GaIn3P4 (space group R3m, #160) was studied in GGA-PBEsol, where its cell length a equals 4.079 angstrom and its lattice parameter c equals 40.06 angstrom. Within MACE-MPA-0 (machine-learned potential), a (100)-oriented NiSi2Ta surface (space group Pmn21, #31) (slab thickness = 8.2 Å) is found to have a surface energy of 1.53 J/m^2. Within HSE06+D3(BJ), the (11-20) surface of AgGaSbCl (space group R3m) (6.5 Å film) is found to have an E_vac − E_CBM of 3.94 eV. rhombohedral BiFeO3 (space group R3c) was studied in GGA-PBEsol, where its highest spin moment of any atom equals 3.389 μ_B. Experimentally, it has an ordered moment of 3.75 μB (R3c, for Fe). Within GGA-PBEsol, a (110)-oriented L21 Co2MnSi surface (slab thickness = 3.9 Å) is found to have a surface energy of 2.48 J/m^2. Within GGA-PBE, a (010)-oriented SSb2Te2 surface (space group C2/m, #12) (slab thickness = 8.3 Å) is found to have a calculated E_g (direct) of 1.171 eV. Within GGA-PBE, Ba2GeO6Re (space group P-3m1, #164) (remark: doubtful: it includes the strain energy of another functional's geometry) is found to have an E_f of -1.94 eV/atom. a (010)-oriented Ge3Pd5Pt surface (space group Amm2, #38) (slab thickness = 17.3 Å) was studied in vdW-DF-cx, where its density of electronic states g(E) within roughly 0.2 eV on either side of the Fermi level equals 0.262 states/eV per atom. Within rev-vdW-DF2, a neutral Te vacancy in Ge4SSe2Te (space group Pm) (32-atom cell, from the pure elements) is found to have a defect formation enthalpy ΔH_f of 1.60 eV. a (010)-oriented CuGaSSe surface (space group Cc, #9) (slab thickness = 7.8 Å) was studied in r2SCAN meta-GGA, where its E_vac − E_CBM equals 3.97 eV. An isolated sheet of Sc2Te3 was studied in HSEsol, where its valence band maximum below the vacuum level equals 5.84 eV. As substituting for Ge (next to 4 Si) in Si3Ge2Sn (space group P3m1) (under +1% of biaxial strain in the (0001) plane (on the ordered crystal's own axes), 1 in 8) was studied in GGA-PBEsol, where its cell length a equals 4.066 angstrom, its lattice parameter c equals 9.757 angstrom, its avg. dopant–NN distance (4 neighbors) equals 2.482 angstrom and its lattice volume change on a per-atom basis equals -0.539 %. Within DFT-LDA, a (10-10)-oriented BaCP2 surface (space group R-3m, #166) (slab thickness = 9.0 Å) is found to have a valence band maximum below the vacuum level of 4.67 eV. Within vdW-DF-cx, an isolated sheet of S2Ta (space group R-3m, #166) (1 ML) is found to have a density of electronic states g(E) within roughly 0.2 eV on either side of the Fermi level of 0.502 states/eV per atom. beta-Ge3N4 (space group P63/m, #176) was studied in GGA-PBE, where its cell length a equals 8.157 angstrom, its lattice parameter c equals 3.124 angstrom, its volumetric mass density equals 5.054 g/cm3, its average nearest-neighbor distance equals 1.860 angstrom and its separation of the closest pair of atoms equals 1.858 angstrom. In the lab, it shows a = 8.038, c = 3.074 Å (β). In the lab, Ge3N4 (phase not stated) shows a density of 5.25 g/cm³ (300 K). Within PBE+D3(BJ), a sheet of Hf2ZrS4Se2 (space group C2/m) (2 layers) is found to have a cleaving energy of 0.42 J/m^2.